## Ti2GeO6 (C2, No. 5)
an optimally tuned hybrid with spin-orbit coupling results
calculated band gap: 7.40 eV

## PrBO3 (Pna21)
DFT-PBE results
remark: 4f levels left out
calculated band gap: 5.20 eV

## Mg2BN2Br (C2/c, No. 15)
r2SCANh results
calculated band gap: 4.67 eV

## MoSi2O5(AsO4) (Ccc2)
r2SCAN+U results
calculated band gap: 2.32 eV

## cesium thallium telluride (CsTlTe) (Pnma, No. 62)
DFT-PBE results
calculated band gap: 1.33 eV

## LiMgAs (F-43m)
DFT-r2SCAN results
calculated band gap: 1.76 eV

## Sn2OF5 (C2/m, No. 12)
DFT-HSE06 results
calculated band gap: 3.32 eV

## (POCl3)(PO2Cl3) (P1, No. 1)
r2SCAN+D4 results
calculated band gap: 4.02 eV

## thallium iodide (TlI7) (Pbam, No. 55)
DFT-HSE06 results
calculated band gap: 1.35 eV

## Bi2Th3O8I2 (R-3m, No. 166)
r2SCAN+rVV10 results
calculated band gap: 2.51 eV

## GaAlTe5 (I-4)
r2SCAN+rVV10 results
calculated band gap: 1.46 eV

## cesium magnesium hydride (Cs2MgH4) (I4/mmm, No. 139)
r2SCANh results
calculated band gap: 4.11 eV

## LuHfO3F (Pc, No. 7)
DFT-HSE06 results
calculated band gap: 6.07 eV

## barium mercury tantalum oxide (Ba3HgTa2O9) (P-3m1, No. 164)
DFT-HSE06 results
calculated band gap: 4.72 eV

## NaSr4B3N6 (Im-3m, No. 229)
DFT-HSE06 results
calculated band gap: 3.11 eV

## LaP3O9 (lanthanum metaphosphate) (C222_1, No. 20)
DFT-r2SCAN results
calculated band gap: 5.55 eV